Compound & Symmetry & Case & Theory & Result \\
\hline
NbV$_4$Ni & F$\bar{4}$3m & - & PET-OMat-S (machine-learned potential) & compression modulus 163 GPa \\
BSb & P42/mnm & +3.6% shear strain between [110] and [001] & PBEsol+D3(BJ) & average electron effective mass 0.35 m_e \\
AlB4Sb5 & Imm2 & - & MACE-MPA-0 (machine-learned potential) & heat of formation 0.3 eV atom⁻¹ \\
Cd$_2$CoC$_{10}$N$_4$O$_8$H$_{14}$Cl$_4$ & P$\bar{1}$ & - & PBEsol+SOC & magnetic moment per atom 0.1 μB per atom \\